With RPBE//rev-vdW-DF2, we obtain for CH4 adsorbed on Si-terminated CoSi2(111) precovered with 5.4 CH3 per nm² (1.12 nm² cell) (remark: the same calculation in rev-vdW-DF2 missed its lab check on clean surfaces; the surface itself rearranges) an adsorption energy, with more negative values meaning stronger binding of 0.09 eV and an E_ads − E_ads(clean surface), positive if weaker of 0.04 eV.